Computed values

Crystal; Symmetry; Case; Functional; Remark; Result
Ta5N6; P6_3/mcm; Sb_Ta, lowest-energy inequivalent site; r²SCAN; -; "Sb Bader charge 2.09 e; magnetic moment on the Sb atom 0 μB; defect relaxation volume 7.0 Å^3; nearest Sb–N separation 2.18 angstrom"
diamond-cubic Ge; -; Sb_Ge-Al_Ge pair, at the measured lattice, charge 0, atom: Sb with 3 Ge at 2.61 Å and 1 Al at 2.63 Å, part of the defect; r²SCAN; -; QTAIM atomic charge of Sb in the ground state -0.38 e
GaP; F-43m; substitutional Sb solute on the Ga site at a coherent (111) twin boundary, ortho-twin, in the 0 charge state; r2SCAN (VASP); -; "net atomic charge of Sb from Bader analysis, site nearest the fault plane 0.7 e; distance from Sb on the site closest to the fault plane to its nearest P neighbor 2.643 angstrom; distance of the Sb atom from its nominal position when occupying the site nearest the fault plane 0.05 angstrom; antimony Bader net charge away from the fault (bulk-like site) 0.8 e; minimum Sb–P distance far from the fault plane 2.628 angstrom; distance of the Sb atom from its ideal site in the bulk-like region far from the fault 0.08 angstrom"
α-cristobalite SiO2(101) with 4.9 Q³ silanols/nm²; -; "Sb atom (in C2H7NSSb; bonded to N and S, and to O of the surface) of the adsorbed product of the step O-Sb(NMe2)2* + H2S → O-Sb(NMe2)(SH)* + HNMe2 (earlier: Sb(NMe2)3 binds at O-H and loses NMe2 as HNMe2), adsorbed at an areal density of 0.61/nm²"; r2SCAN on r2SCAN+rVV10 geometries; the product may have lower forms; atoms-in-molecules (AIM) charge on Sb in the ground state 1.61 e